DFT results

Calculations on CoC2O4·4H2O in P-1, No. 2 with r²SCAN+U+rVV10 yield a mean Bader charge (Co) of 1.47 e, a mean Bader charge (H) of 0.63 e, a mean Bader charge (C) of 1.76 e and a mean Bader charge (O) of -1.26 e.